DFT results

α-cristobalite SiO2(101) surface with 4.9 single silanol groups per nm², band of the Si-O stretch of O bonded to Al and Si (mixed with the Al-O stretch of O bonded to Al and Si; one mode per cell) at the reacting site after the step O-SiMe3* + Al2Me6 → O-Al2Me5* + SiMe4 (earlier: SiMe3(NMe2) binds at O-H and loses NMe2 as HNMe2), computational cell 1.6 nm² in area by DFT-PBEsol (remark: such values missed their lab check in r2SCAN+rVV10; the product may have lower forms) → harmonic wavenumber 1071 cm-1